When Sc_Ru at the (111) intrinsic stacking fault in Ru (space group Fm-3m) is calculated with r2SCAN (VASP) (remark: not checked against measurements), the segregation energy at the site closest to the fault plane (negative = bound) is 0.455 eV and the E_seg at the most stable site near the fault, negative for binding is -0.113 eV.
We ran HSE06 on r2SCAN geometries (VASP) on phosphorus substituting for silicon at a (0001) quadruple Shockley-type stacking fault, (4,4) in Zhdanov notation, in SiC (space group P6₃mc) (4H stacking, Zhdanov indices ordered towards the Si face, total charge +1 e) (remark: not checked against measurements; uncertain by about 0.01 eV from the potential step across the fault) and found that its energy change on moving the guest from a bulk cubic site on its lower-energy side of the polar fault to the site nearest the fault plane (negative if bound) is 0.174 eV and its energy change on moving the guest from a bulk cubic site on its lower-energy side of the polar fault to the lowest-energy site near the fault (negative if bound) is 0.099 eV.
We ran r2SCAN on Cu-site Re at the energy barrier top for 1/6[11-2] shear on (111) in Cu (space group Fm-3m) (remark: not checked against measurements) and found that its segregation energy at the site closest to the fault plane (negative = bound) is 0.031 eV, its E_seg at the most stable site near the fault, negative for binding is -0.009 eV and its change in fault energy per 1% of sites, estimated for a dilute random solid solution is 2.3 mJ/m².